DFT results

revPBE run on zinc-blende FeN (remark: doubtful) finished: density of states within about 0.2 eV of the Fermi energy = 0.681 states/eV per atom, average Fermi velocity = 3.553 10⁵ m/s
GGA-PBEsol run on (110)-oriented tetragonal NiCuAl2 surface (space group #123), 4.1 Å thin film finished: density of states within about 0.2 eV of the Fermi energy = 0.351 states/eV per atom
LDA run on Janus PtSSe (space group #156), freestanding sheet, 4-layer slab (remark: doubtful) finished: density of states within about 0.2 eV of the Fermi energy = 0.175 states/eV per atom
r²SCAN run on (001)-oriented orthorhombic WGeSi surface (space group #63), 11.6 Å thin film (remark: doubtful) finished: density of states within about 0.2 eV of the Fermi energy = 0.509 states/eV per atom
GGA-PBE run on IrCuAl3 (space group P3m1), (11-20) surface, 6.3 Å film finished: density of states within about 0.2 eV of the Fermi energy = 0.461 states/eV per atom
GGA-PBEsol run on (010)-oriented orthorhombic FeNiB2 surface (space group #31), 20.8 Å thin film (remark: doubtful) finished: density of states within about 0.2 eV of the Fermi energy = 0.577 states/eV per atom
GGA-PBE run on HfTa2C3 (space group P-3m1), (10-10) surface, 11.0 Å film finished: density of states within about 0.2 eV of the Fermi energy = 0.290 states/eV per atom
rev-vdW-DF2 run on monoclinic Sb3GaSe4Te2 (space group #8) finished: density of states within about 0.2 eV of the Fermi energy = 0.080 states/eV per atom
GGA-PBEsol run on (010)-oriented orthorhombic ZrP2 surface (space group #62), 7.0 Å thin film finished: density of states within about 0.2 eV of the Fermi energy = 0.307 states/eV per atom
AM05 run on (110)-oriented tetragonal Fe2CoNi surface (space group #123), 8.1 Å thin film (remark: doubtful: the cells may differ in a second way, such as a distortion that only some of them made, so their differences needn't come from the stated change) finished: density of states within about 0.2 eV of the Fermi energy = 0.832 states/eV per atom, DOS spin polarization near E_F = -62.01 %, maximum local spin moment = 2.945 Bohr magnetons
GGA-PBE run on orthorhombic WMoTe4 (space group #31), freestanding sheet, 2-layer slab finished: density of states within about 0.2 eV of the Fermi energy = 0.234 states/eV per atom
r²SCAN run on (001)-oriented orthorhombic Ti4VCN4 surface (space group #71), 14.9 Å thin film finished: density of states within about 0.2 eV of the Fermi energy = 0.382 states/eV per atom
rev-vdW-DF2 run on (110)-oriented tetragonal TiNb2CN2 surface (space group #107), 8.8 Å thin film finished: density of states within about 0.2 eV of the Fermi energy = 0.499 states/eV per atom
LDA run on monoclinic TiPtSe2Te2 (space group #6) finished: density of states within about 0.2 eV of the Fermi energy = 0.249 states/eV per atom
GGA-PBEsol run on (010)-oriented orthorhombic HfTiSi4 surface (space group #38), 3.6 Å thin film finished: density of states within about 0.2 eV of the Fermi energy = 1.145 states/eV per atom
r²SCAN run on LiLaBi2 (space group P4/nmm) finished: density of states within about 0.2 eV of the Fermi energy = 0.276 states/eV per atom
GGA-PBEsol run on (11-20)-oriented hexagonal TaNbN2 surface (space group #187), 5.9 Å thin film finished: density of states within about 0.2 eV of the Fermi energy = 0.621 states/eV per atom
rev-vdW-DF2 run on (110)-oriented rock-salt LaSe surface, 10.6 Å thin film finished: density of states within about 0.2 eV of the Fermi energy = 0.902 states/eV per atom
GGA-PBE run on (100)-oriented orthorhombic NbMo surface (space group #65), 11.3 Å thin film finished: density of states within about 0.2 eV of the Fermi energy = 1.286 states/eV per atom
RPBE run on (110)-oriented rutile-type IrO2 surface, 12.8 Å thin film finished: density of states within about 0.2 eV of the Fermi energy = 0.643 states/eV per atom
LDA run on trigonal HfTe2 (space group #164) finished: density of states within about 0.2 eV of the Fermi energy = 0.311 states/eV per atom, average Fermi velocity = 5.144 10⁵ m/s
GGA-PBEsol run on (11-20)-oriented hexagonal HfSe surface (space group #187), 5.2 Å thin film (remark: doubtful) finished: density of states within about 0.2 eV of the Fermi energy = 0.782 states/eV per atom
PW91 run on (110)-oriented tetragonal ZrHfN2 surface (space group #123), 9.0 Å thin film finished: density of states within about 0.2 eV of the Fermi energy = 0.406 states/eV per atom
PW91 run on ReCoP (space group Pnma), (010) surface, 7.5 Å film finished: density of states within about 0.2 eV of the Fermi energy = 0.886 states/eV per atom
LDA run on RuIr (space group P4/mmm), (110) surface, 3.8 Å film finished: density of states within about 0.2 eV of the Fermi energy = 1.895 states/eV per atom
GGA-PBEsol run on (100)-oriented orthorhombic GeC3 surface (space group #44), 5.7 Å thin film finished: density of states within about 0.2 eV of the Fermi energy = 0.190 states/eV per atom
GGA-PBEsol run on (010)-oriented orthorhombic PtSi surface, 5.4 Å thin film finished: density of states within about 0.2 eV of the Fermi energy = 0.385 states/eV per atom
GGA-PBE run on PtNiSi2 (space group Pmc21) finished: density of states within about 0.2 eV of the Fermi energy = 0.229 states/eV per atom
GGA-PBE run on orthorhombic TaWMo2 (space group #35) finished: density of states within about 0.2 eV of the Fermi energy = 0.444 states/eV per atom, average Fermi velocity = 6.853 10⁵ m/s
LDA run on (100)-oriented tetragonal SnSb surface (space group #123), 15.5 Å thin film finished: density of states within about 0.2 eV of the Fermi energy = 0.522 states/eV per atom
revPBE run on (001)-oriented B1 GeC surface, 6.5 Å thin film (remark: doubtful) finished: density of states within about 0.2 eV of the Fermi energy = 0.448 states/eV per atom
GGA-PBE run on (010)-oriented orthorhombic ZrNbZn2 surface (space group #38), 4.7 Å thin film finished: density of states within about 0.2 eV of the Fermi energy = 0.809 states/eV per atom